Calculations on the (010) surface of ScPd6Ga2 [C2/m] (4.5 Å film) with PBEsol yield a density of states within about 0.2 eV of the Fermi level of 0.343 states/eV per atom.
With PBEsol+DMFT, we obtain for Hf3Ru2Ir [P4/mmm] a largest lasting moment of a d shell in the paramagnet of 0.087 μB and a largest instantaneous moment of a d shell of 1.462 μB.
Calculations on ordered LaAl0.5Ga0.5 [Cmcm] with PET-OMAD-S (machine-learned potential) yield a volume of 24.7 Å³ per atom.
With r2SCAN, we obtain for Na substituting for Ge in ilmenite-type ZnGeO3 [R-3] (1 in 8) a net spin moment of the cell of 3 μB and a largest spin moment on one atom of 0.440 μB.
With PBEsol, we obtain for Y substituting for Hf in o-HfO2 [Pca21] (12.5% Y) a net spin moment of the cell of 0.972 μB and a largest spin moment on one atom of 0.143 μB.
Calculations on Nb6SnPb [Pm-3] with r2SCAN+rVV10 yield a volume of 18.7 Å³ per atom.
With optB88-vdW, we obtain for the (010) surface of CsSnFBr2 [P21/m] (13.1 Å film) (remark: doubtful: the cells may differ in a second way, such as a distortion that only some of them made, so their differences needn't come from the stated change) a calculated band gap of 3.10 eV.
Calculations on Co2NiIr2Al5 [Cm] with PBEsol yield an energy of formation of -0.73 eV per atom.
With r2SCAN, we obtain for LaSc5Rh4 [P4/mmm] a lattice constant a of 3.228 Å and a lattice constant c of 18.41 Å.
Calculations on SrMgSe2 [R-3m] with LDA yield a hole mass (harmonic mean over directions) of 0.344 m_e.
With r2SCAN+D3(BJ), we obtain for the neutral Cu interstitial in BaP2O4H4 [Ccce] (44-atom cell) a largest shift of a host atom of 0.584 Å.
Calculations on Si substituting for Sb in SrCaSb [I4/mmm] (1 in 10) with r2SCAN yield a net spin moment of the cell of 1 μB and a largest spin moment on one atom of 0.027 μB.